Calculated properties

According to r²SCAN+rVV10 with HSE06 band edges, Ba2SnO4(001) on orthorhombic SrZrO3(010) has a valence offset (film less substrate) of 0.0531 eV and a conduction offset (film less substrate) of -0.829 eV.